hybrid DFT (HSE06) predicts that an O vacancy close to the interface between SiO2 and 4H-SiC(1-100) (d = 5.5 Å from interface 1 into a-SiO2, local coordination 2 × Si) (remark: one site in one model; this method missed its lab check) has a thermodynamic charge-state transition energy (+2/0) measured from the valence band top of 4H-SiC of 0.54 eV, a +2/0 transition level below the CBM of 4H-SiC of 2.59 eV, a (+2/0) charge transition level above the VBM of amorphous SiO2 of 2.84 eV and a trap level (+2/0) below EC of a-SiO2 of 4.63 eV.